Computed values

| formula | symmetry | theory | remark | result |
|---|---|---|---|---|
| monoclinic Te2O5(001) covered by cubic LaPd3(110) | - | r2SCAN+rVV10 with HSE06 band edges | this method failed a lab check: a barrier's change between two metals on one substrate | ΦBn 1.02 eV; ΦBp 2.32 eV |
| tetragonal Zr2Si(001)/cubic Au(100) interface | - | r2SCAN+rVV10 | - | work per unit area to separate the interface into two free surfaces 4.23 J/m^2; minimum interfacial distance 2.84 Å; work function of Zr2Si minus that of Au -0.994 eV |
| tetragonal InGaAs2(100) [zincblende (110)] deposited on cubic ZnTe(110) | - | r2SCAN+rVV10 with HSE06 band edges | - | valence band lineup (InGaAs2 measured from ZnTe) 0.205 eV; conduction band lineup (InGaAs2 measured from ZnTe) -1.27 eV |
| Pm-3n Nb3Pt(110) on P42/nmc HfO2(100), fit 3 | - | r2SCAN+rVV10 | - | minimum interfacial distance 2.19 Å; interface dipole potential 1.69 eV |
| cubic ScNi2(110)/tetragonal Hf3Si2(100) interface | - | r2SCAN+rVV10 | - | work per unit area to separate the interface into two free surfaces 4.63 J/m^2; minimum interfacial distance 2.24 Å; work function of ScNi2 minus that of Hf3Si2 0.788 eV |
| cubic CuS2(110)/tetragonal Nb5Si3(110) interface | - | r2SCAN+rVV10 | - | work per unit area to separate the interface into two free surfaces 3.95 J/m^2; minimum interfacial distance 2.22 Å; work function of CuS2 minus that of Nb5Si3 1.39 eV |
| hexagonal MnTe(10-12) covered by hexagonal Zr(10-10) | - | r2SCAN+rVV10 with HSE06 band edges | this method failed a lab check: a barrier's change between two metals on one substrate | ΦBn 0.514 eV; ΦBp 0.551 eV |
| 2L-YAgP2Se6 | - | r2SCAN+rVV10 | - | interfacial normal stiffness 41.1 GPa/nm; shear stiffness Ks 17.5 GPa/nm; interlayer gap between outermost atomic planes 3.15 Å |
| tetragonal ZnF2(110) deposited on rhombohedral RbErS2(0001), lattice match 3 | - | r2SCAN+rVV10 with HSE06 band edges | 4f levels left out | valence band lineup (ZnF2 measured from RbErS2) -5.54 eV; conduction band lineup (ZnF2 measured from RbErS2) -2.54 eV |
| tetragonal La2O2Te(101)/orthorhombic Cs2S3(110) interface | - | r2SCAN+rVV10 | - | work per unit area to separate the interface into two free surfaces 0.494 J/m^2; minimum interfacial distance 2.98 Å; interface dipole potential -0.311 eV |
| Fm-3m ScN(100) on I-42m Zr3GeO8(001) | - | r2SCAN+rVV10 with HSE06 band edges | - | valence band lineup (ScN measured from Zr3GeO8) 2.95 eV; conduction band lineup (ScN measured from Zr3GeO8) -1.84 eV |
| V(110) on YF3(010) (β-YF3 structure) | - | r2SCAN+rVV10 | this method failed a lab check: a work of adhesion's change between two substrates | reversible work per unit area to separate the interface into two free surfaces 0.700 J/m^2; adhesion energy Wad (capped at twice the metal's surface energy) 0.698 J/m^2; equilibrium contact angle 140 degrees |
| rhombohedral RbHoS2(10-14) deposited on SiC(110) [F-43m] | - | r2SCAN+rVV10 with HSE06 band edges | 4f levels left out | valence band lineup (RbHoS2 measured from SiC) -0.544 eV; conduction band lineup (RbHoS2 measured from SiC) 0.388 eV |
| trigonal Te(10-10) covered by cubic Fe(110), lattice match 2 | - | r2SCAN+rVV10 with HSE06 band edges | this method failed a lab check: a barrier's change between two metals on one substrate | ΦBn 0.287 eV; ΦBp 0.124 eV |
| Al2O3–HfLa interface | - | DFT-r2SCAN | a learned potential made the glass; this method failed a lab check: effective work function on HfO₂ | effective work function 3.42 eV |
| trigonal SrZn2P2(0001)/trigonal CdAs2O6(10-10) interface | - | r2SCAN+rVV10 | - | work per unit area to separate the interface into two free surfaces 0.818 J/m^2; minimum interfacial distance 1.65 Å; interface dipole potential -1.58 eV |
| cubic AlP(110) deposited on trigonal MgBr2(0001) | - | r2SCAN+rVV10 with HSE06 band edges | - | valence band lineup (AlP measured from MgBr2) 1.70 eV; conduction band lineup (AlP measured from MgBr2) -1.49 eV |
| tetragonal Bi2O2Se(101) covered by rhombohedral PtCoO2(01-12) | - | r2SCAN+rVV10 with HSE06 band edges | this method failed a lab check: a barrier's change between two metals on one substrate | ΦBn 0.143 eV; ΦBp 0.805 eV |
| tetragonal CuGaTe2(110) deposited on orthorhombic CsS(011) | - | r2SCAN+rVV10 with HSE06 band edges | - | valence band lineup (CuGaTe2 measured from CsS) 0.296 eV; conduction band lineup (CuGaTe2 measured from CsS) -1.21 eV |
| Fm-3m Ag(110) on P61 In2Se3(10-10) | - | r2SCAN+rVV10 | - | minimum interfacial distance 2.59 Å; interface dipole potential -0.926 eV |
| Ta2O5(111) (B-type pentoxide type)–TiN(001) interface | - | r2SCAN+rVV10 | this method failed a lab check: a work of adhesion's change between two substrates | reversible work per unit area to separate the interface into two free surfaces 1.34 J/m^2; adhesion energy Wad (capped at twice the metal's surface energy) 1.34 J/m^2; equilibrium contact angle 104 degrees |
| Pnnm FeAs2(101) on Fd-3m Ge(110) | - | r2SCAN+rVV10 with HSE06 band edges | - | valence band lineup (FeAs2 measured from Ge) -0.620 eV; conduction band lineup (FeAs2 measured from Ge) 0.0327 eV |
| rhombohedral LaSb5O12(10-14) deposited on cubic SrZrO3(110) | - | r2SCAN+rVV10 with HSE06 band edges | - | valence band lineup (LaSb5O12 measured from SrZrO3) -0.795 eV; conduction band lineup (LaSb5O12 measured from SrZrO3) -0.940 eV |
| Th2Tl | I4/mcm, no. 140 | DFT-r2SCAN | - | formation energy from the elements -0.17 eV per atom |
| tetragonal AgYTe2(100)/tetragonal BAsO4(100) interface | - | r2SCAN+rVV10 | - | work per unit area to separate the interface into two free surfaces 0.803 J/m^2; minimum interfacial distance 2.18 Å; interface dipole potential -0.406 eV |
| cubic Gd2O3(110) covered by cubic RuAl(110) | - | r2SCAN+rVV10 with HSE06 band edges | this method failed a lab check: a barrier's change between two metals on one substrate; 4f levels left out | ΦBn 1.95 eV; ΦBp 3.44 eV |
| Fm-3m Cu(100) on P4/mmm MnPd(001) | - | r2SCAN+rVV10 | - | work per unit area to separate the interface into two free surfaces 3.04 J/m^2; minimum interfacial distance 2.41 Å; work function of Cu minus that of MnPd -0.0333 eV |
| Fm-3m KCl(110) on P3121 GeO2(10-11) | - | r2SCAN+rVV10 with HSE06 band edges | - | valence band lineup (KCl measured from GeO2) 0.915 eV; conduction band lineup (KCl measured from GeO2) 2.08 eV |
| Fm-3m Ag(100) on I-43m Li3NbO4(100) | - | r2SCAN+rVV10 | - | minimum interfacial distance 2.52 Å; interface dipole potential 1.18 eV |
| Hg0.25Mg0.75Se0.6875Te0.3125/In0.1875Al0.8125As0.375Sb0.625, coherently strained to (110)-oriented GaSb | - | HSE06 with spin–orbit coupling | this method failed a lab check: barrier for electrons | conduction band lineup (In0.1875Al0.8125As0.375Sb0.625 measured from Hg0.25Mg0.75Se0.6875Te0.3125) 0.596 eV |
| I41/amd Sn(101) on Pm-3m LuMg(110) | - | r2SCAN+rVV10 | - | work per unit area to separate the interface into two free surfaces 2.10 J/m^2; minimum interfacial distance 2.88 Å; work function of Sn minus that of LuMg 0.406 eV |
| tetragonal InGaP2(112) [zincblende (110)] deposited on cubic DyNiSb(110) | - | r2SCAN+rVV10 with HSE06 band edges | 4f levels left out | valence band lineup (InGaP2 measured from DyNiSb) -0.507 eV; conduction band lineup (InGaP2 measured from DyNiSb) 0.841 eV |